The (101) face of FePt₅Zn₄ [No. 123] (d_slab = 11.1 Å) was studied in DFT-r2SCAN, where its magnetization M equals 0.39 μ_B/atom.

The (010) face of Ba₃IrO₆ [No. 12] (d_slab = 12.0 Å) was studied in DFT-PBEsol (remark: not the ground state), where its magnetization M equals 0.28 μ_B/atom.

Within DFT-r2SCAN, MnFe3 [I4/mmm] is found to have a magnetization M of 2.66 μ_B/atom.

Within DFT-PBEsol, the (010) face of FeCr₂Se₄ [No. 12] (d_slab = 3.6 Å) is found to have a magnetization M of 0.72 μ_B/atom.